DFT results

1. PbBi2S4 (R-3m), -3% biaxial strain in the (0001) plane: rev-vdW-DF2 strain-induced change in total energy 14.33 meV atom⁻¹, average in-plane stress (tensile positive) -2.951 GPa
2. GaAlAs2 (P-4m2), +3.6% shear strain between [100] and [001]: GFN1-xTB (tight binding) strain-induced change in total energy 3.439 meV atom⁻¹, shearing stress 1.342 GPa
3. Fe3Al2 (Fdd2), -1.6% biaxial strain in the (010) plane: MEAM (force field) strain-induced change in total energy 4.933 meV atom⁻¹, average in-plane stress (tensile positive) -3.975 GPa
4. TiPdSi2 (P4/mmm), +2% biaxial strain in the (001) plane: MACE-MPA-0 (machine-learned potential) strain-induced change in total energy 4.580 meV atom⁻¹, average in-plane stress (tensile positive) 2.464 GPa
5. Ge2Ga2Te5 (P-3m1), -0.5% biaxial strain in the (0001) plane: rev-vdW-DF2 (remark: doubtful) strain-induced change in total energy 0.496 meV atom⁻¹
6. zircon-type LuVO4 (I41/amd), +1% uniaxial strain along [110]: DFT-r2SCAN strain-induced change in total energy 0.311 meV atom⁻¹, σ_uniaxial (tensile > 0) 0.786 GPa
7. RbSc5Te4Se4 (Cm), +1.2% biaxial strain in the (001) plane: DFT-PBEsol strain-induced change in total energy 1.635 meV atom⁻¹, average in-plane stress (tensile positive) 0.822 GPa
8. Y2Ga2Se (R-3m), +3% biaxial strain in the (0001) plane, other dimensions held: PET-MAD-S 1.6 (machine-learned potential) strain-induced change in total energy 22.07 meV atom⁻¹, average in-plane stress (tensile positive) 4.894 GPa
9. C6F8O4 (P-1), -3% uniaxial strain along [100]: rVV10 strain-induced change in total energy 0.842 meV atom⁻¹, σ_uniaxial (tensile > 0) -0.757 GPa
10. Pd7Al (I4/mmm), +0.8% biaxial strain in the (001) plane: GFN1-xTB (tight binding) strain-induced change in total energy 0.805 meV atom⁻¹, average in-plane stress (tensile positive) 0.544 GPa
11. C4H3N3 (Pc), +1.5% uniaxial strain along [001]: r2SCAN+D3(BJ) strain-induced change in total energy 0.370 meV atom⁻¹, σ_uniaxial (tensile > 0) 0.757 GPa
12. B3N2As (R32), -2.25% biaxial strain in the (0001) plane: GFN1-xTB (tight binding) (remark: doubtful: it relaxed to a cell whose proportions differ from the given one's by over 8%) strain-induced change in total energy 16.57 meV atom⁻¹, average in-plane stress (tensile positive) -10.23 GPa
13. WNi8 (I4/mmm), -1.2% uniaxial strain along [100]: PET-OMat-S (machine-learned potential) strain-induced change in total energy 1.358 meV atom⁻¹, σ_uniaxial (tensile > 0) -3.299 GPa
14. UReB3 (P6_3/mmc), +2.4% uniaxial strain along [11-20]: MACE-MPA-0 (machine-learned potential) strain-induced change in total energy 9.592 meV atom⁻¹, σ_uniaxial (tensile > 0) 11.16 GPa
15. AgBC4N4 (P-43m), +1.6% uniaxial strain along [001], other dimensions held: MACE-MPA-0 (machine-learned potential) strain-induced change in total energy 0.602 meV atom⁻¹, σ_uniaxial (tensile > 0) 0.633 GPa
16. Pb4Mg2Se5Te (P-3m1), +1.2% biaxial strain in the (11-20) plane: PET-OMAD-S (machine-learned potential) strain-induced change in total energy 2.043 meV atom⁻¹, average in-plane stress (tensile positive) 1.007 GPa
17. InBiS2 (R-3m), +0.8% biaxial strain in the (0001) plane: MACE-MPA-0 (machine-learned potential) strain-induced change in total energy 1.446 meV atom⁻¹, average in-plane stress (tensile positive) 1.096 GPa
18. 4H-Ge, +4.5% shear strain between [0001] and [11-20]: Tersoff (force field) strain-induced change in total energy 7.596 meV atom⁻¹, shearing stress 2.367 GPa
19. Ca4TeSF4 (Cmmm), +2.4% uniaxial strain along [010], other dimensions held: MACE-MPA-0 (machine-learned potential) strain-induced change in total energy 3.966 meV atom⁻¹, σ_uniaxial (tensile > 0) 2.808 GPa
20. SrMgO4 (C2), +0.5% biaxial strain in the (100) plane: MACE-MPA-0 (machine-learned potential) strain-induced change in total energy 0.322 meV atom⁻¹, average in-plane stress (tensile positive) 0.809 GPa
21. BaSn2Te3 (P-3m1), +2.4% uniaxial strain along [0001]: DFT-PBEsol strain-induced change in total energy 2.389 meV atom⁻¹, σ_uniaxial (tensile > 0) 0.967 GPa
22. K2Cd2STeSe (Cm), +1.5% biaxial strain in the (001) plane, other dimensions held: DFT-r2SCAN strain-induced change in total energy 1.577 meV atom⁻¹, average in-plane stress (tensile positive) 0.664 GPa
23. Cu2CdIn2Se5 (Cm), +1.6% biaxial strain in the (001) plane, other dimensions held: DFT-PBEsol strain-induced change in total energy 5.032 meV atom⁻¹, average in-plane stress (tensile positive) 1.956 GPa
24. Ti3Al (P63/mmc), +2.4% biaxial strain in the (10-10) plane: r2SCAN+D3(BJ)-ATM strain-induced change in total energy 13.37 meV atom⁻¹, average in-plane stress (tensile positive) 5.363 GPa